DFT results

ωB97M-V//r2SCAN+rVV10 gives the ligand transfer F* + HBr → Br* + HF, which hands Br to a top Si atom (originally bonded to 3 O and 1 F) on crystalline SiO$_2$ in the α-cristobalite form, (101) face, with 4.9 F atoms/nm² (1.63 nm² cell) (remark: r2SCAN+rVV10 missed its lab check on barriers) an activation barrier (from the adsorbed state) of 1.95 eV, a transition-state energy (relative to the separated reactants) of 1.72 eV, a reverse barrier (from the adsorbed products) of 1.34 eV and an overall barrier (largest rise from any state to a later one, desorption included) of 1.95 eV.